Within r2SCAN+D3(BJ)-ATM, NaLa2TaO6 (space group R3) (remark: doubtful) is found to have a mean electron effective mass of 3.05 m_e.

LiTaPtCd (space group F-43m) was studied in r2SCAN, where its mean electron effective mass equals 1.87 m_e.

Within r2SCAN+D3(BJ), MgZnPb2Br8 (space group C2/m) is found to have a mean electron effective mass of 0.60 m_e.

Bi2AlO4F (space group C2/m) was studied in PBEsol, where its mean electron effective mass equals 0.71 m_e.

Within r2SCAN, BeCd4Te5 (space group I-4) is found to have a mean electron effective mass of 0.12 m_e.

Cd3NCl2I (space group Pm) was studied in r2SCAN, where its mean electron effective mass equals 0.21 m_e.

HgBeS2 (space group Cm) was studied in PBEsol, where its mean electron effective mass equals 0.19 m_e.

Within PBEsol, SrSnF6 (space group R-3m) is found to have a mean electron effective mass of 0.57 m_e.

Within PBEsol, Ca2S3O3 (space group C2) is found to have a mean electron effective mass of 0.61 m_e.

Within GFN1-xTB (tight binding), HfZrTaNb5S12 (space group P1) is found to have a mean electron effective mass of 1.99 m_e.

Within r2SCAN, Ca2AuP (space group Fm-3m) is found to have a mean electron effective mass of 0.17 m_e.

FrK2TaO4 (space group I-42m) was studied in LDA, where its mean electron effective mass equals 0.45 m_e.

Within PBEsol, Ra2BaSr3Se6 (space group Cm) (remark: doubtful: it relaxed to a cell whose proportions differ from the given one's by over 8%) is found to have a mean electron effective mass of 0.40 m_e.

TiSiC2 (space group R3m) was studied in PBEsol, where its mean electron effective mass equals 0.83 m_e.

Ba2PbGeO6 (space group P21) was studied in PBEsol, where its mean electron effective mass equals 0.52 m_e.

Mg5OTe4 (space group I-4m2) was studied in TASK, where its mean electron effective mass equals 0.58 m_e.

IrTeBr (space group P3m1) was studied in rev-vdW-DF2, where its mean electron effective mass equals 0.85 m_e.

Within r2SCAN, Na2CaPbCl6 (space group R3) is found to have a mean electron effective mass of 1.41 m_e.

CsRbO2 (space group Imm2) was studied in MS-PBEl, where its mean electron effective mass equals 0.66 m_e.

Within r2SCAN, Li3Ag3In2Al4Se12 (space group I-4) is found to have a mean electron effective mass of 0.23 m_e.

Cd2Be2SSe3 (space group Amm2) was studied in r2SCAN, where its mean electron effective mass equals 0.19 m_e.

Within rVV10, P2OS2 (space group Cmc21) is found to have a mean electron effective mass of 0.41 m_e.

KRhS2 (space group P-3m1) was studied in LDA, where its mean electron effective mass equals 0.41 m_e.

Within r2SCAN, Pb5CdSe6 (space group C2/m) (remark: doubtful) is found to have a mean electron effective mass of 0.20 m_e.

Within TASK, AuRhS2 (space group R-3m) is found to have a mean electron effective mass of 0.36 m_e.

Within r2SCAN, LaLuV2O8 (space group I-4m2) is found to have a mean electron effective mass of 1.22 m_e.

Within r2SCAN+D3(BJ), CdMg3S3Se (space group Pmm2) is found to have a mean electron effective mass of 0.26 m_e.

Within SOGGA, Ba2ScAsO6 (space group Fm-3m) is found to have a mean electron effective mass of 0.57 m_e.

Ca4BiSeSI (space group I-4m2) was studied in WC, where its mean electron effective mass equals 0.30 m_e.

Within r2SCAN, MgSnSb2 (space group I-42d) is found to have a mean electron effective mass of 0.07 m_e.

Within rSCAN, BeHg3S4 (space group P-43m) is found to have a mean electron effective mass of 0.11 m_e.

Within HSE06, YAlIn2N4 (space group P-42m) is found to have a mean electron effective mass of 0.21 m_e.